* amorphous InGaZnO4 generated with a cooling rate of 270 K/ps, O atom (bonded to 1 Ga and 2 Zn at 1.84 to 1.97 Å), undefected host, quenched structure no. 2: r2SCAN meta-GGA (remark: such values missed their lab check; a learned potential made the glass; the sign means little, as η is near 1) ¹⁷O quadrupole coupling constant (C_Q) 3.52 MHz, EFG asymmetry parameter η 0.92